Simulation summary

With r²SCAN+rVV10, we obtain for a restructured surface of fluorine-containing amorphous Al2O3 following exchange of 5.4 oxygen atoms per nm² for 2 F apiece (1.11 nm² supercell) (remark: a rebuilt layer, which a real surface needn't reach; one patch of a glass that a learned potential made) an average Bader charge on added F atoms coordinated to 2 Al of -0.90 e and a r(F-Al), average bond length for added F atoms bonded to 2 Al of 1.841 angstrom.

With r²SCAN+rVV10, we obtain for hydroxylated monoclinic HfO2(-111) (2.3 terminal + 2.3 bridging OH nm⁻²) after adsorbing 3.1 HF nm⁻² (1.31 nm² supercell) an average Bader charge on added H atoms coordinated to 1 O of 0.65 e and a r(H-O), average bond length for added H atoms bonded to 1 O of 0.986 angstrom.